Computed values

r2SCAN+rVV10 predicts that the Pd5B2(100)/Ti5Al2C3(0001) interface has an ideal work of separation of 4.33 J/m2, a closest atomic contact across the interface of 2.53 Å and an interfacial contact potential of -0.33 eV.